Simulation summary

1. ZrSi2 (zirconium disilicide) in #15: r2SCAN density of states within about 0.4 eV of the Fermi energy 0.245 states/eV per atom
2. Hf2 N2 Ti1 in #12, O dopant on a N site (next to 5 Hf and 1 Ti), 1 in 12: HSE06 density of states within about 0.4 eV of the Fermi energy 0.297 states/eV per atom